Computed values

A vacancy–vacancy defect pair (Va_O–Va_Hf) in monoclinic HfO2 (q = -1, S = 1/2, 3-fold coordinated O site with a mean Hf–O distance of 2.08 Å, approximate C1 symmetry) was studied in r2SCAN on HSE06 geometries (remark: this charge is never the stable one), where its total spin population on the Hf atoms equals -0.03 electrons and its total spin population on the O atoms equals 1.02 electrons.
An O–O defect pair (O_i–O_i) in HfZrO4 in Pc (polar o-phase, (001) planes stacked Hf/Zr/Hf/Zr, q = +1, spin state S = 1/2, local symmetry ~C1) was studied in PBEsol on HSE06 geometries (remark: this charge is never the stable one), where its total spin population on the Hf atoms equals 0.00 electrons, its total spin population on the O atoms equals 1.01 electrons and its total spin population on the Zr atoms equals 0.00 electrons.
Within r2SCAN on HSE06 geometries, a vacant Si site in HfSiO4 in I4_1/amd (q = -3, S = 1/2, approximate Cs symmetry) (remark: this charge is never the stable one) is found to have a total spin population on the Hf atoms of -0.01 electrons, a total spin population on the O atoms of 1.00 electrons and a total spin population on the Si atoms of 0.01 electrons.